Calculated properties

## CsSrScBr6 in P-31c
r2SCAN+rVV10 results
average Bader volume of Cs: 40.3 Å^3
average Bader volume of Sr: 19.7 Å^3
average Bader volume of Sc: 10.4 Å^3
average Bader volume of Br: 43.3 Å^3

## monoclinic Y₂Ag₃BiSe₆ in C2/m, No. 12
DFT (r2SCAN) results
elastic tensor component C44: 19.7 GPa
elastic tensor component C55: 22.3 GPa
elastic tensor component C66: 19.3 GPa
elastic tensor component C15: 6.8 GPa
elastic tensor component C25: 1.4 GPa
elastic tensor component C35: 9.4 GPa

## rhombohedral Mg₂PtCu₃ in R3̄m, No. 166
DFT (r2SCAN) results
electron occupation of the 5d subshell per platinum atom: 9.3
occupied Pt 5d band center relative to the Fermi level: -3.60 eV
electron occupation of the 3d subshell per copper atom: 9.8
occupied Cu 3d band center relative to the Fermi level: -3.00 eV

## triclinic C₃₈H₃₂O₄Si₄ in P1̄, No. 2
r2SCAN+rVV10 results
average volume per atom: 9.9 Å³ per atom

## orthorhombic Cs₂RhOCl₅ in Cmcm, No. 63
r2SCAN+rVV10 results
principal component of the electric field gradient at the rhodium site: 2.88 ×10²¹ V/m²
Rh-site field-gradient asymmetry parameter: 0.63
principal component of the electric field gradient at the oxygen site: 0.52 ×10²¹ V/m²
O-site field-gradient asymmetry parameter: 0.14
O quadrupolar coupling constant CQ (absolute value): 0.323 MHz
frequency of the uppermost O NQR line: 0.096 MHz

## tetragonal K₂MgCoF₆ in P4/mmm, No. 123
hybrid DFT (HSE06) results
maximum magnitude of the atomic-sphere moment μ(Co): 2.63 μB

## tetragonal ScHfAs₂ in I4₁/amd, No. 141
DFT (r2SCAN) results
remark: metallic, and in good metals electrons carry most of the heat
bulk modulus divided by modulus of rigidity: 1.59
longitudinal sound velocity vL: 5.18 km s⁻¹
transverse acoustic velocity: 3.03 km s⁻¹
mean sound speed: 3.36 km s⁻¹
TD: 369 K
lower limit of lattice thermal conductivity: 0.85 W/mK

## low-temperature monoclinic BaBiO3 in P21/c
DFT (r2SCAN) results
average QTAIM charge of Ba: 1.60 e
average QTAIM charge of Bi: 2.25 e
average QTAIM charge of O: -1.28 e

## La3RuC3 in Cmcm
DFT (r2SCAN) results
Im ε_inter at ħω = 3 eV: 12
Im ε_inter at ħω = 5 eV: 7.8

## triclinic Ca₃C₃S in P1, No. 1
DFT (r2SCAN) results
nearest-neighbour spacing d(C–C): 1.32 angstrom
shortest Ca–C bond length: 2.49 angstrom
shortest Ca–S bond length: 2.75 angstrom

## Cr(NH3)2HP2O7·3H2O in P-1
r2SCAN+U+rVV10 results
effective electron mass in the b direction: 12 m₀

## monoclinic C₆H₁₀Cu₂N₂₀ in P2₁/c, No. 14
r2SCAN+rVV10 results
D_calc: 2.08 g/cm3